Simulation summary

Pd2NiTe2 in Ibam, geometry optimized at the r²SCAN level, axis convention c < a < b by r2SCAN + SOC → ballistic conductance per area (across the (111) plane) 0.397 ×10¹⁵ S/m²
hydroxylated m-ZrO2(-111) with 4.5 bridging OH/nm², reaction C4H9S* + H2 → BuSH + H* at a full inhibitor layer of butanethiol (bound by BuSH + OH* → C4H9S* + H2O; 3.0 per nm²), 1.33 nm² supercell, gas pressure 10 Pa by transition-state theory on r2SCAN+rVV10 (remark: this method missed its lab check on layers' densities and losses; the reference surface relaxed to a lower form; the surface rearranged as it relaxed) → Arrhenius activation energy of desorption of the gaseous product (250 °C) 1.07 eV, log10 of the prefactor of desorption of the gaseous product in s⁻¹ (250 °C) 17.6, log10 of the rate constant of desorption of the gaseous product in s⁻¹ (250 °C) 7.3